Calculated properties

Formula	Symmetry	Case	Theory	Remark	Result
CsGeO₆I	P312	-	WC	-	atomic volume 17.3 Å³/atom
Cs₂POF₅	I4mm	-	r2SCAN meta-GGA	doubtful: two programs disagree under PBEsol	atomic volume 19.6 Å³/atom
NaLi₂Zr₃Rh₃Sn₃	Imm2	at 6 GPa	r2SCAN meta-GGA	-	wavenumber of the lowest-lying optical phonon at the Brillouin zone centre (negative if imaginary) 104.8 cm^-1
Mg₄Te₃O	P4̄3m	-	r²SCANh	-	atomic volume 26.1 Å³/atom
Ag₃Cd₂BiO₆	C2/m	-2% equibiaxial strain in (010)	MACE-MPA-0 (machine-learned potential)	-	strain-induced change in total energy 6.799 meV/atom; avg. in-plane stress (+ = tension) -3.281 GPa
ordered In₀.₇₅Ga₀.₂₅P₀.₅Sb₀.₅	Cm	at 1 GPa	DFT-LDA	-	atomic volume 27.1 Å³/atom
AuAlTe2	I-42d	-	DFT-LDA	doubtful: the gap is so narrow that the bands may be inverted	directionally averaged hole effective mass (harmonic mean) 0.081 mₑ
CoNi₂Cu	P4/mmm	in the unit cell of CoPt₂Cu	HSE12s	-	magnetic moment 1.01 Bohr magnetons per atom
BaGeF₄	Amm2	-	HISS	-	calculated energy band gap 5.63 eV
Rb2LiBi	Cmcm	-	r2SCAN meta-GGA	-	atomic volume 41.6 Å³/atom
Nb3Ru4Ag	I4/mmm	-	r2SCAN meta-GGA	doubtful	electrical resistivity at 300 K 36.7 μΩ·cm
ordered Mg₀.₅Hg₀.₅SnP₂	I4̄	-	DFT-LDA	-	calculated direct gap E_g,dir 0.419 eV